We ran rVV10 on cubic LiF [Fm-3m, #225] and found that its G (polycrystalline average) is 51.4 GPa, its effective isotropic Young modulus Y is 125 GPa, its Poisson's ratio of a randomly oriented polycrystal is 0.217, its C11 is 126 GPa, its C12 is 47.8 GPa and its C13 is 47.8 GPa. Measurements on it find a shear modulus of 51.5 GPa (isotropic-solid value), a Young's modulus of 110 GPa, a Poisson's ratio of 0.216 (rock salt, 295 K, adiabatic, Hill average from single-crystal constants, ultrasonic pulse), a C11 of 111 GPa (cubic, single crystal, 298 K) and a C12 of 43.3 GPa (adiabatic).

We ran r2SCAN+D4 on orthorhombic Bi₂ZnB₂O₇ [Pba2, #32] and found that its G (polycrystalline average) is 50.0 GPa, its effective isotropic Young modulus Y is 130 GPa, its Poisson's ratio of a randomly oriented polycrystal is 0.298, its C11 is 178 GPa, its C12 is 69.9 GPa and its C13 is 75.8 GPa.